[DD-PBE0 on HSE06 geometries] alpha-quartz germanium(IV) oxide, complex of a N dopant on an O site and an Y dopant on a Ge site, charge +1, spin 1/2, about C1 symmetry, nucleus: Ge with 4 O at 1.70 to 1.84 Å, 2.73 Å from the atom with the most spin (remark: a lower, rearranged state exists): quadrupole coupling eQVzz/h of ⁷³Ge = -37.8 MHz, net spin on the atom (in its Voronoi cell) = 0.001 electrons